compound; space group; case; theory; remark; result
Bi₂O₆SrTi; R32, No. 155; -; AM05; -; hole effective mass (harmonic mean over directions) 0.552 mₑ
CoCu; R3̄m, No. 166; -; LDA; doubtful: it includes the strain energy of another functional's geometry; ΔEf 0.2 eV atom⁻¹
chalcopyrite N₂NaP; -; -0.8% biaxial strain parallel to (001); GW (G0W0@PBEsol); -; theoretical minimum direct energy gap 6.699 eV
S₈VW₃; Pmm2, No. 25; at 8 gigapascals; PBE; -; theoretical bandgap 0.0 eV